Calculated properties

| formula | space group | system | method | result |
|---|---|---|---|---|
| columbium | Im3̄m, no. 229 | Cl bound to a monovacancy, Cl coordinated by 5 Nb | DFT (r2SCAN) | shortest chlorine-niobium distance 2.56 angstrom; distance from Cl to the nearest ideal Nb lattice site (vacant) 0.82 angstrom |
| niobium(III) nitride | P6̄m2, no. 187 | Cl in an interstitial position, most stable configuration, Cl on the site of a displaced N atom, 6 Nb and 9 N neighboring Cl, host N left off lattice positions | DFT (r2SCAN) | shortest chlorine-niobium distance 2.38 angstrom; shortest chlorine-nitrogen distance 2.94 angstrom; distance from Cl to the nearest ideal N lattice site (vacant) 0.04 angstrom |